Crystal  Space group  Case  Functional  Remark  Result  expt.
SnSiO4  Cmmm  +2.25% shear strain between [001] and [010]  GGA-PBEsol  -  static dielectric constant 12.9  -
ThTc<sub>2</sub>Si<sub>2</sub>  I4/mmm, #139  -0.8% biaxial strain in the (001) plane  SevenNet-l3i5 (machine-learned potential)  -  volume 17.9 Å³/atom  -
Al<sub>2</sub>CS  R3m, #160  -2.4% biaxial strain in the (0001) plane  GGA-PBE  doubtful  hole mass (harmonic mean over directions) 0.504 m_e  -
Hf<sub>3</sub>AuZn<sub>2</sub>  P-3m1, #164  +3% uniaxial strain along [0001]  GGA-PBEsol  -  volume 18.1 Å³/atom  -
cubic Y<sub>2</sub>O<sub>3</sub>  Ia-3, #206  -  GGA-PBE  doubtful: it includes the strain energy of another functional's geometry  formation energy -3.59 eV/atom  formation enthalpy -1905.3 kJ/mol (298 K)
ordered In<sub>0.25</sub>Al<sub>0.75</sub>N  P3m1, #156  -1.5% biaxial strain in the (0001) plane  GGA-PBE  -  energy relative to the unstrained cell 6.169 meV/atom; mean in-plane stress, positive in tension -5.657 GPa  -
CaCd<sub>2</sub>  Imma, #74  -  WC  -  density of states within about 0.2 eV of the Fermi level 0.602 states/eV per atom  -
TaCu  Pm-3m, #221  -  PET-OMAD-S (machine-learned potential)  -  volume 14.6 Å³/atom  -